First-principles data

Q: What does PBEsol on rescaled r2SCAN geometries give for interstitial B in OsAl in Pm-3m (most stable site, B next to 2 Al and 4 Os, B taken from α-rhombohedral B) (remark: not checked against measurements)?
A: The solution energy (without zero-point energy) is 1.06 eV.

Task: estimate the PBEsol ΔSCF on r2SCAN+rVV10 geometries result for an F atom (bonded to B) of intact adsorbed BF3 on OH-terminated m-HfO2(-111) (terminal OH: 2.3 nm⁻², bridging OH: 2.3 nm⁻²) (at a coverage of 0.76/nm²) (remark: its lab check passed, but had no case like this).
Answer: core-level F 1s binding energy (from the vacuum level of the adsorbate-free surface, calibrated to one measured line) 691.42 eV

Task: estimate the r2SCAN meta-GGA result for a-InGaZnO4:H_i (one H–Ga bond (1.67 Å) and one H–Zn bond (1.72 Å), first O neighbour of H at 2.51 Å, defect in the -1 charge state) (remark: a learned potential made the glass; this method's wavenumbers just missed their lab check).
Answer: highest harmonic wavenumber of H 1707 cm-1 and Bader charge of H -0.46 e

Task: estimate the ωB97M-V/SMD//B3LYP-D4 result for the first intermediate in the aqueous cleavage of the Si-Si bond of SiF-Si across the dimer of a nine-atom cage cut from Si(100) and capped with H (a cluster model of silicon) by HF (3 further explicit waters, etchant at 1 mol/L, associative path; at this point: adduct).
Answer: Si-Si Wiberg bond order (bond to the leaving group) 0.91, intrinsic atomic orbital charge on the central Si 0.79 e and intrinsic atomic orbital charge on the leaving Si -0.01 e